At the DFT-PBEsol level, the Σ7(321)[-111] symmetric tilt GB of CsCl-type NiAl with Cu replacing Ni (boundary loaded with 1.09 solute atoms per nm²) (remark: not checked against measurements) shows a segregation energy from the same sort of site in bulk NiAl (negative if bound) (most stable site) of -0.29 eV.